First-principles data

formula & space group & functional & result \\
\hline
AgCoF₄ & P1̄ & r²SCAN+U & mean Ag Bader volume 18.6 Å3; mean Co Bader volume 7.7 Å3; mean F Bader volume 13.5 Å3 \\
ordered Mg₀.₅Hg₀.₅Se & Cm & r²SCAN+rVV10 & mean Mg Bader volume 6.8 Å3; mean Hg Bader volume 26.9 Å3; mean Se Bader volume 38.0 Å3 \\
Ti₃InC & Cmcm & r²SCAN & mean Ti Bader volume 11.7 Å3; mean In Bader volume 27.8 Å3; mean C Bader volume 14.2 Å3 \\
Gd₂Co₃Ge₅ & C2/c & r²SCAN & mean Gd Bader volume 16.7 Å3; mean Co Bader volume 13.8 Å3; mean Ge Bader volume 17.6 Å3 \\